initially bare monoclinic HfO2(-111), after adding 10.7 HCl per nm², one impact of a neutral 25 eV Ar atom, normal incidence, impact line 1.65 Å from a Cl atom 1.4 Å below the top and 0.67 Å from a H atom 4.0 Å below the top, slab at 0 K | r2SCAN+rVV10 on r2SCAN geometries (remark: not checked against measurements; a longer run might end differently; one trajectory, not a mean) | lasting energy change (of the relaxed slab and whatever left it, at rest, over the untouched slab and the free projectile): 3.22 eV
Si(100)-2×1 fully covered by Cl-Si-Si-Cl dimers, one impact of a neutral 50 eV Ar atom, incident at 55° from the normal, on a line that passes 0.91 Å from Cl 1.9 Å above the top and 1.65 Å from Si 1.2 Å below the top, slab at 0 K | RPBE on r2SCAN geometries (remark: not checked against measurements; a longer run might end differently; one trajectory, not a mean) | lasting energy change (of the relaxed slab and whatever left it, at rest, over the untouched slab and the free projectile): 3.88 eV
rearranged form of amorphous SiO2 with F, one impact of a neutral 5 eV F atom, incident along the normal, on a line that passes 0.56 Å from F 1.4 Å below the top and 0.92 Å from Si 2.3 Å below the top, slab at 0 K | r2SCAN meta-GGA (remark: not checked against measurements; one trajectory, not a mean; a learned potential made the glass) | lasting energy change (of the relaxed slab holding the F and whatever left it, at rest, over the untouched slab and the free projectile): -0.65 eV
F-exchanged β-Si3N4(0001) (6.0 NH2 and 6.0 NH per nm², 4.0 NH2→F exchanges per nm²), one impact of a neutral 50 eV Ar atom, normal incidence, impact line 1.43 Å from a F atom 0.2 Å below the top and 1.64 Å from a H atom 0.8 Å below the top, slab at 0 K | PBEsol on r2SCAN geometries (remark: not checked against measurements; a longer run might end differently; one trajectory, not a mean) | lasting energy change (of the relaxed slab holding the Ar and whatever left it, at rest, over the untouched slab and the free projectile): 9.55 eV
free-standing single-layer hexagonal BN, one impact of a neutral 50 eV Ar atom, incident along the normal, aimed at a point 0.1 Å from the highest B atom, on a line that passes 0.10 Å from B at the top and 1.38 Å from N at the top, slab at 0 K | PBEsol on r2SCAN geometries (remark: not checked against measurements; one trajectory, not a mean) | lasting energy change (of the relaxed slab and whatever left it, at rest, over the untouched slab and the free projectile): 17.00 eV
bare amorphous Al2O3, one impact of a neutral 25 eV Ar atom, incident along the normal, aimed at a point 0.1 Å from the highest atom, which is O, on a line that passes 0.10 Å from O at the top and 1.49 Å from Al 0.5 Å below the top, slab at 0 K | r2SCAN+rVV10 on r2SCAN geometries (remark: not checked against measurements; one trajectory, not a mean; a learned potential made the glass) | lasting energy change (of the relaxed slab and whatever left it, at rest, over the untouched slab and the free projectile): 0.62 eV
uncovered (-111) face of ZrO2 in the monoclinic phase, one impact of a neutral 25 eV Ar atom, θi = 0°, aimed at a spot 0.1 Å from the highest-lying Zr atom, trajectory line 1.71 Å from O lying at the top and 0.10 Å from Zr lying 0.9 Å below the top, T = 0 K | PBEsol on r2SCAN geometries (remark: not checked against measurements; one trajectory, not a mean; too near zero to tell its sign) | lasting energy change (of the relaxed slab and whatever left it, at rest, over the untouched slab and the free projectile): 0.04 eV
pristine MgO(100), one impact of a neutral 5 eV H atom, incident along the normal, on a line that passes 1.09 Å from O at the top and 1.11 Å from Mg at the top, slab at 0 K | r2SCAN meta-GGA (remark: not checked against measurements; one trajectory, not a mean) | lasting energy change (of the relaxed slab holding the H and whatever left it, at rest, over the untouched slab and the free projectile): 0.39 eV